Formula  System  Functional  Remark  Result
methylated silica glass (SiCOH) with three Si atoms per methyl group (simulation cell Si$_{30}$C$_{10}$O$_{55}$H$_{30}$)  reaction Si-CH3 + H2S → Si-SH + CH4 of one molecule with one Si-CH3 bond, at one 1.84 Å bond picked as typical, with the attacked Si bonded to 3 O and 1 C, and the leaving C to 3 H and 1 Si at angles of 110°, 111° and 111° to the bond, at the transition state  r²SCAN+rVV10  the glass is a bond-switching model; the saddle has a second imaginary mode  imaginary wavenumber with the rest of the glass held still 789 cm-1; distance from the attacked Si to the leaving C 2.26 Å; distance from the attacked Si to the molecule's S 2.61 Å; distance from the molecule's S to the transferred H 1.78 Å; distance from the leaving C to the transferred H 1.28 Å
amorphous Ta3N5  reaction Ta-N + NH3 → Ta-NH2 + H-N of one molecule with one Ta-N bond, at one 2.2 Å bond picked for a low transition state and for a low product, with the attacked Ta bonded to 6 N, and the leaving N to 3 Ta at angles of 94° and 172° to the bond, at the transition state  r²SCAN+rVV10  a learned potential made the glass; other bonds change too; the attacked bond doesn't fully break  imaginary wavenumber with the rest of the glass held still 551 cm-1; distance from the attacked Ta to the leaving N 2.39 Å; distance from the attacked Ta to the molecule's N 2.40 Å; distance from the molecule's N to the transferred H 1.18 Å; distance from the leaving N to the transferred H 1.40 Å
Si$_{2}$N$_{2}$O (amorphous)  reaction Si-O + CH3OH → Si-OCH3 + H-O of one molecule with one Si-O bond, at one 1.63 Å bond picked for a low transition state and for a low product, with the attacked Si bonded to 3 O and 1 N, and the leaving O to 2 Si at an angle of 120° to the bond, at the transition state  r²SCAN+rVV10  a learned potential made the glass; the attacked bond doesn't fully break  imaginary wavenumber with the rest of the glass held still 731 cm-1; distance from the attacked Si to the leaving O 1.87 Å; distance from the attacked Si to the molecule's O 1.74 Å; distance from the molecule's O to the transferred H 1.14 Å; distance from the leaving O to the transferred H 1.26 Å
amorphous SiOₓ with x = 1.5 (modelled as Si44O66)  reaction Si-O + H2 → Si-H + H-O of one molecule with one Si-O bond, at one 1.65 Å bond picked for a low product, with the attacked Si bonded to 2 O and 2 Si, and the leaving O to 2 Si at an angle of 153° to the bond, at the transition state  r²SCAN+rVV10  the glass is a bond-switching model  imaginary wavenumber with the rest of the glass held still 986 cm-1; distance from the attacked Si to the leaving O 1.95 Å; distance from the attacked Si to the molecule's attacking H 1.68 Å; distance from the molecule's attacking H to the transferred H 1.14 Å; distance from the leaving O to the transferred H 1.13 Å
Nb$_{2}$O$_{5}$ (amorphous)  reaction Nb-O + NH3 → Nb-NH2 + H-O of one molecule with one Nb-O bond, at one 3.39 Å bond picked for a low transition state, with the attacked Nb bonded to 5 O, and the leaving O to 2 Nb at angles of 113° and 134° to the bond, at the transition state  r²SCAN+rVV10  a learned potential made the glass; other bonds change too; the attacked bond doesn't fully break  imaginary wavenumber with the rest of the glass held still 65 cm-1; distance from the attacked Nb to the leaving O 3.37 Å; distance from the attacked Nb to the molecule's N 2.13 Å; distance from the molecule's N to the transferred H 1.63 Å; distance from the leaving O to the transferred H 1.03 Å